formula  symmetry  case  theory  remark  result
anatase titanium dioxide  I41/amd, no. 141  Ni_Ti, charge -1, spin 1/2, about D2d symmetry, nucleus: Ti with 6 O at 1.85 to 1.99 Å, 3.75 Å from the atom with the most spin, mean of 4 alike  DD-PBE0 on HSE06 geometries  not checked against measurements  quadrupole coupling eQVzz/h of ⁴⁷Ti -13.7 MHz
non-crystalline Ga-Zn oxide of metal composition Ga:Zn = 2:1  -  O atom (bonded to 2 Ga and 1 Zn; 3.12 Å from the defect) at interstitial H (charge +1; as a hydroxyl; nearest metals Ga at 2.5 Å, Zn at 2.6 Å, Ga at 3.2 Å, Zn at 3.3 Å and Ga at 3.3 Å)  r2SCAN  such values missed their lab check; a learned potential made the glass; includes a lasting rearrangement of the glass  quadrupole coupling C_Q of ¹⁷O 5.67 MHz; field-gradient asymmetry η 0.40
amorphous 1:1:2 indium-gallium-zinc oxide  -  O atom (bonded to 2 In and 2 Zn; 2.05 Å from the defect) at an O vacancy (charge +2; the missing O was bonded to 4 Zn; nearest metals Zn at 1.9 Å, Zn at 2.2 Å, Zn at 2.4 Å, Zn at 2.7 Å and Zn at 2.9 Å)  LAK on r²SCAN geometries  such values missed their lab check; a learned potential made the glass  quadrupole coupling C_Q of ¹⁷O 1.28 MHz
amorphous 2:1:3 indium-gallium-zinc oxide  -  In atom (with a share of the trapped electrons; neighbours O at 2.05, 2.18, 2.50 and 2.50 Å; nearest metal In at 2.72 Å; 1.36 Å from the defect) at an O vacancy holding one H (charge -1; as H on metal; the missing O was bonded to 2 In and 2 Zn; nearest metals In at 1.4 Å, In at 2.3 Å, Zn at 2.4 Å, Zn at 3.1 Å and Zn at 3.1 Å)  HSE06 on r²SCAN geometries  such values missed their lab check, which had only other elements; a learned potential made the glass; it may ionize in a larger cell; metals trap two of the electrons, and in HSE06 such forms are almost never as stable as charge +1  quadrupole coupling C_Q of ¹¹⁵In -432 MHz; field-gradient asymmetry η 0.84
Ge (Fd-3m) with V on 3.12% of the Ge sites (1.4×10²¹ cm⁻³)  -  periodic array of neutral dopants, at the undoped r2SCAN lattice, no spin-orbit coupling, conduction band edge taken at L  r2SCAN  not checked against measurements  shift on doping of the lowest level into which the valence band edge splits (majority spin) -0.309 eV; spectral weight of the lowest level into which the valence band edge splits (majority spin) 71 %; shift on doping of the second-lowest level into which the valence band edge splits (majority spin) 1.125 eV; spectral weight of the second-lowest level into which the valence band edge splits (majority spin) 9 %; shift on doping of the third-lowest level into which the valence band edge splits (majority spin) 1.616 eV; spectral weight of the third-lowest level into which the valence band edge splits (majority spin) 16 %
an O vacancy near the interface of amorphous Al2O3 on amorphous SiO2  -  6.1 Å into the amorphous SiO2 from interface 1, total charge 0, reaction: among the atoms of Si-Si + HF, a step that breaks F-H and forms Si-H and Si-F  r²SCAN + harmonic transition-state theory  one path at one site in one model; a more direct path may be much lower; may include a change elsewhere in the stack; only H's modes are counted, with one too many at the saddle; no tunnelling; not checked against measurements  kinetic isotope effect on the reverse rate, hydrogen over deuterium (at 125 °C) 1.1; kinetic isotope effect on the reverse rate, hydrogen over deuterium (at 400 °C) 1.1
the reactant complex of the gas-phase ligand exchange Cu(hfac)(cod) + BH3 → CuH(cod) + BH2OC(CF3)(CHC(CF3)(O))  -  singlet; cod: 1,5-cyclooctadiene, hfac: hexafluoroacetylacetonate  PBE0-D3(BJ)//ωB97X-D3(BJ)  not checked against measurements  enthalpy at 298 K relative to the separated reactants -62.3 kJ/mol
pristine (111) facet of Al  -  ordered monolayer of the alkyne C6H10 (R-C≡CH → RCC* + ½ H2, R = butyl), areal density 4.15 nm⁻², 2-molecule supercell  rev-vdW-DF2  this kind of calculation missed its lab check  monolayer thickness (from the uncoated surface's top atom to the molecules', not counting H) 5.8 Å
beta-Si3N4  P63/m  vanadium (V, which isn't a vacancy) on Si's site, charge -2, spin 3/2, about Cs symmetry, nucleus: Si with 4 N at 1.64 to 1.77 Å, 2.98 Å from the atom with the most spin  r²SCAN on HSE06 geometries  -  net spin on the atom (in its Voronoi cell) 0.007 electrons
wurtzite AlN  P63mc  Ga on Al's site next to interstitial N, in its lowest form at each charge  r2SCAN  not checked against measurements  lowest principal value of the elastic dipole (positive if it expands the crystal) (charge +1, Fermi level at the valence band top) 11.5 eV; middle principal value of the elastic dipole (positive if it expands the crystal) (charge +1, Fermi level at the valence band top) 15.5 eV; highest principal value of the elastic dipole (positive if it expands the crystal) (charge +1, Fermi level at the valence band top) 25.4 eV
reaction in which HCl cleaves the Mo–N bond of MoO2(OH)-NHMoO2OH, a model fragment of an oxidised molybdenum nitride surface, in an aqueous medium  -  3 extra explicit H2O, [preassociated etchant] = 1 M, via initial coordination of the entering group to the metal  B3LYP-D4/C-PCM  this method missed its lab check; the metal has fewer neighbors than in many solids, so may react far more easily than its film; the metal may hold too few waters; ωB97M-V's barriers on metals are below measured ones; forms with a further bridge, which can be much lower, were left out  Gibbs energy rise at 25 °C (between the two points that set ωB97M-V's barrier) -0.1 kJ/mol
CH3OH* dissociation into CH3* and OH* on Mo(110) with 2.7 preadsorbed CH2CHCH2 per nm²  -  1.12 nm² of surface per periodic cell  RPBE//rev-vdW-DF2  any barrier to entering the layer is left out; only an estimate, as no saddle converged  energy of the transition state relative to the gas-phase reactant 0.93 eV
hexagonal NbSi2 (niobium disilicide)  P6222, no. 180  V_Si–H complex, H neighboring 1 Si and 1 Nb, vacancy creation included, reference states: H2(g) for added H, elemental silicon for removed Si  r²SCAN+rVV10 on rescaled r²SCAN geometries  not checked against measurements  solution energy (without zero-point energy) 2.42 eV; solution energy (with zero-point energy from r2SCAN) 2.47 eV
[Co(C4H3O6)(H2O)3](aq)  -  octahedral, singlet, ligand bound by 1 alcohol O and 2 carboxyl O, protonated at alcohol O; ligand, in any protonation state: L-tartrate  ωB97M-V/SMD//B3LYP-D4 with no outer waters  -  Wiberg bond order from Co to the ligand's alcohol O 0.57; lowest Wiberg bond order from Co to the ligand's carboxyl O 0.42; highest Wiberg bond order from Co to the ligand's carboxyl O 0.45; lowest Wiberg bond order from Co to water 0.23; highest Wiberg bond order from Co to water 0.28
bulk Fe crystal  Im-3m  etch reaction Fe(s) + 2 HCl(g) + 2 NH3(g) → FeCl2(NH3)2(g) + H2(g)  r²SCAN+rVV10  -  overall reaction energy per atom removed -1.59 eV
H-covered Ge(100)-(2×1) at 1 ML (one H per dimer atom)  -  reaction Ge-H* + WF6 → Ge-F* + WHF5 (ligand's swap with surface hydrogen), cell cross-section 1.28 nm² parallel to the surface  transition-state theory on HSE06-D3(BJ)//r²SCAN+rVV10  not checked against measurements; a higher saddle may lie on the way; the products lie above the transition state  log10 of the rate constant of crossing the barrier in s⁻¹ (from the adsorbed state, 300 °C) 2.7; log10 of the rate constant of crossing the barrier in s⁻¹ (from the adsorbed state, 400 °C) 4.0
hydroxylated monoclinic HfO2(-111), with 2.3 terminal OH and 2.3 bridging OH per nm²  -  band of the Hf-O stretch of O bonded to Hf and Mo (mixed with the skeletal bend at Mo bonded to four F and three O; symmetric Mo-F stretch of F bonded to Hf and Mo; one mode per cell) at the reacting site after the step O-MoF5* + H2O → O-MoF4(OH)* + HF (earlier: MoF6 binds at O-H and loses F as HF), 1.3 nm² cell  PBEsol  other bonds also changed, which the equation doesn't show; the product may have lower forms  mean length of the stretching bonds 2.275 Å
an extra Ag atom in organosilicate glass (SiCOH) with CH2 as a quarter of its bridges  -  charge 0, mean over cells  DD-PBE0 on r²SCAN geometries  not checked against measurements; the glass is a bond-switching model  barrier to migrate 10 Å from its lowest site 0.45 eV
transition state in the aqueous cleavage of the In-O bond of In(OH)2(H2O)-OSn(OH)3 (a cluster model of an oxide of In, Ga, Zn or Sn, such as IGZO or ITO) by water  -  3 further explicit waters, in pure water, hydrolysis; at this point: In-O breaks  B3LYP-D4/C-PCM  -  In-O distance (bond to the leaving group) 3.076 Å; magnitude of the imaginary frequency 47 cm-1
bare Cu2O(111)  -  Br atom (bonded to Cu of the surface) of reacted HBr (split into Br (on Cu) and H (on O)), coverage 0.81 per nm²  HSE06 ΔSCF on r²SCAN+rVV10 geometries  its lab check passed, but had no case like this; another termination may be more stable; the surface is metastable, as it has a lower form; includes a rearrangement of the slab; other products may be lower  core-level Br 3d5/2 binding energy (from the vacuum level of the adsorbate-free surface, calibrated to one measured line) 73.47 eV
Si(110) surface with each topmost Si atom bonded to one H atom  -  etch step H2O2(g) → H2O (near the surface, with no covalent bond to it) + O (on the site's own Si and its neighbour Si), with the surface's Si-Si parted (the first reaction of H2O2 near the Si-Si back bond of (*Si)(*SiH)SiF2; once the site has reacted with 1 HF), computational cell spanning 1.25 nm² in the surface plane  transition-state theory on r²SCAN+rVV10  this method missed its lab check on barriers; another bond may react more easily  log10 of the rate of crossing the barrier in s⁻¹ (from the gas at 1 Torr, per free site, 25 °C) 2.5; log10 of the rate of crossing the barrier in s⁻¹ (from the gas at 1 Torr, per free site, 250 °C) 2.2; log10 of the rate of crossing the barrier in s⁻¹ (from the gas at 1 Torr, per free site, 600 °C) 2.2; log10 of the rate constant of crossing the barrier in s⁻¹ (from the adsorbed state, 25 °C) 7.5; log10 of the rate constant of crossing the barrier in s⁻¹ (from the adsorbed state, 250 °C) 9.2; log10 of the rate constant of crossing the barrier in s⁻¹ (from the adsorbed state, 600 °C) 10.1
amorphous In-Ga-Zn oxide (In:Ga:Zn = 3:1:2)  -  hydroxyl's O at interstitial H (charge +1)  HSE06 ΔSCF on r²SCAN geometries  a learned potential made the glass; some sites aren't minima in HSE06; some sites include a lasting rearrangement of the glass  scatter (1σ) of the core-level O 1s binding-energy shift (over 29 sites) 0.38 eV
rupture of the Si–F bond on acid (H3O⁺) hydrolysis of Si(OH)3-F in water  -  with 4 extra explicit water molecules and 1 M etchant, via an associative route  LC-ωPBE-D3(BJ)/SMD//B3LYP-D4  this method missed its lab check; probably too high, as the hydronium must stay beside the bond  Gibbs energy of the reactant complex relative to the separated reactants (25 °C) 21.2 kJ/mol; Gibbs energy of the first transition state relative to the separated reactants (Si-O forms, 25 °C) 51.3 kJ/mol; Gibbs energy of the intermediate relative to the separated reactants (adduct, 25 °C) 42.3 kJ/mol; Gibbs energy of the second transition state relative to the separated reactants (Si-F breaks and 3 H transfers, 25 °C) 89.1 kJ/mol; Gibbs energy of the product complex relative to the separated reactants (25 °C) 49.3 kJ/mol
amorphous Ga-Zn oxide (Ga:Zn = 1:1)  -  O atom (bonded to 1 Ga and 2 Zn; 3.44 Å from the defect) at an O vacancy holding one H (charge +1; as H on metal; the missing O was bonded to 1 Ga and 3 Zn; nearest metals Zn at 1.9 Å, Zn at 1.9 Å, Ga at 2.0 Å, Zn at 2.4 Å and Zn at 3.7 Å)  HSE06 on r²SCAN geometries  such values missed their lab check; a learned potential made the glass  quadrupole coupling C_Q of ¹⁷O 5.53 MHz
a bilayer of HfSSe (S-Hf-Se from the bottom) on HfS2 in AbC CbA stacking  -  sites lettered from the bottom, anions in capitals, strained to a common lattice  HSE06-D3(BJ) on r²SCAN+rVV10 geometries  not checked against measurements  electrostatic potential step (vacuum above minus below) -30.8 mV
initially unpassivated rhodium (100) surface with sulfur adsorbed to an areal density of 7.0 atoms/nm²  -  reaction H2S(g) → S(surface) + H2(g), simulation cell with a 1.15 nm² cross-section parallel to the surface  r²SCAN+rVV10  this method missed its lab check; its electronic state is in doubt; r2SCAN+rVV10's magnetism here may be an artefact  mean reaction energy (from zero up to this coverage) -2.97 eV
trigonal La2O3 (lanthanum oxide)  P-3m1, no. 164  A-type structure, uniaxial tension along [2-1-10], all other stress components relaxed  r2SCAN  past the first instability in r2SCAN  lowest phonon frequency (over a small supercell's wavevectors without the translations, negative if imaginary, at 7.5% tensile strain) -0.94 THz; lowest phonon frequency (over a small supercell's wavevectors without the translations, negative if imaginary, at 10% tensile strain) -1.71 THz; lowest phonon frequency (over a small supercell's wavevectors without the translations, negative if imaginary, at 15% tensile strain) -2.84 THz; lowest phonon frequency (over a small supercell's wavevectors without the translations, negative if imaginary, at 25% tensile strain) -4.50 THz
amorphous 2:3:1 indium-gallium-zinc oxide  -  O atom (neighbours Zn at 2.01 Å (which has 3 O), In at 2.12 Å (5 O), In at 2.15 Å (6 O), In at 2.30 Å (6 O); 2.71 Å from the defect) at an O vacancy (charge 0; the missing O was bonded to 2 In, 1 Ga and 1 Zn; nearest metals Zn at 1.6 Å, Ga at 1.7 Å, In at 2.4 Å, In at 2.6 Å and In at 3.5 Å), convolved with a 1 eV broadening function, energies calibrated on the observed peak of ZnO  r²SCAN with half a core hole  such values missed their lab check; a learned potential made the glass  onset of the O K-edge absorption (where the cross-section reaches 0.25 Mb) 531.39 eV; centroid of the O K-edge absorption (over 528 to 548 eV) 538.36 eV; peak energy of the O K-edge absorption (1st of 3 peaks) 533.5 eV; peak energy of the O K-edge absorption (2nd of 3 peaks) 538.6 eV; peak energy of the O K-edge absorption (3rd of 3 peaks) 544.7 eV
amorphous SiO2 with 4.1 nm⁻² Si-CH3  -  one impact of a neutral 25 eV Kr atom, normal impact, aimed 0.1 Å from the top Si atom, perpendicular distances of the path 1.28 Å to H 1.7 Å above the top and 1.40 Å to C 0.8 Å above the top, slab temperature 0 K, depth zero at the host's highest atom, positive into the slab, negative above  r²SCAN molecular dynamics  the total energy wasn't well conserved; one trajectory, not a mean; a learned potential made the glass  gain in potential energy (at 50.8 fs) 11.42 eV; gain in potential energy (at 82.3 fs) 12.28 eV; gain in potential energy (at 163.6 fs) 12.93 eV; gain in potential energy (at 199.9 fs) 12.25 eV; gain in potential energy (at 234.9 fs) 11.43 eV; gain in potential energy (at 302.2 fs) 8.80 eV
thermal ALD of Ni on Ni(111) from Ni(CH2CHCH2)Cp, then N2H4  -  doses: 10 Pa for 2 s then 100 Pa for 10 s, with 5 s purges  a mean-field microkinetic model on optB88-vdW//rev-vdW-DF2 (worse than guessing on published processes)  this model missed its lab check; the model has no sink for the precursor's carbon, so any that stays limits growth; saturation is unsure, as dense layers rebuild the surface; no growth of Ni, with solid C favoured; that may be false, as this functional puts deposition too far uphill  net Ni growth per cycle (100 °C) 0.00 atoms/nm²; net Ni growth per cycle (200 °C) 0.00 atoms/nm²
protonolysis reaction Sc(OH)Br2(g) + H2O(g) → Sc(OH)2Br(g) + HBr(g)  -  -  ωB97X-D3(BJ)  -  reaction entropy at 298 K and 1 bar 2.9 J/(mol K); zero-point contribution to the reaction enthalpy -9.4 kJ/mol
HfO2:Lu (Pca2₁, 6.25% cation-site substitution, 1.56% of O sites vacant for charge balance)  -  biaxially strained (0%) (111) film, single Hf30Lu2O63 SQS, coherent polarization reversal, O-crossing path through Pbcm (cation planes traversed)  LDA  not checked against measurements  switching barrier 168.9 meV per formula unit; energy of the reversed state relative to the start, with the dopants left in place 2.3 meV per formula unit; spontaneous polarization (half the charge switched along c) 66.9 μC/cm²